First-principles data

Q: What does PBEsol give for the band of the symmetric C-H stretch of CH3 bonded to N (one mode per cell) at the reacting site after the step (O)2Hf(NEtMe)2* + H2O → (O)2Hf(NEtMe)(OH)* + HNEtMe (earlier: Hf(NEtMe)4 binds at O-H and loses NEtMe as HNEtMe, then the grafted group loses NEtMe as HNEtMe to another O-H) on amorphous SiO2 slab bearing 4.1 OH per square nanometer of surface (A_cell = 1.5 nm²) (remark: such values missed their lab check in r2SCAN+rVV10; one small patch, and a learned potential made the glass; the product may have lower forms)?
A: The harmonic vibrational wavenumber ν̃ is 2893 1/cm.